{"formula": "non-crystalline SiN1.333", "case": "Be_Si defect, arithmetic mean over sites", "xc": "r2SCAN", "remark": "the same calculation in HSE06 failed its lab check in oxides; a learned potential made the glass", "charge-state transition level (0/-) referenced to the VBM [eV]": 0.59, "charge-state transition level (-/2-) referenced to the VBM [eV]": 0.68, "charge-state transition level (0/2-) referenced to the VBM [eV]": 0.64}
{"formula": "non-crystalline Al2O3", "case": "Li_i defect, arithmetic mean over sites", "xc": "r2SCAN", "remark": "the same calculation in HSE06 failed its lab check; a learned potential made the glass", "charge-state transition level (+/0) referenced to the VBM [eV]": 4.35}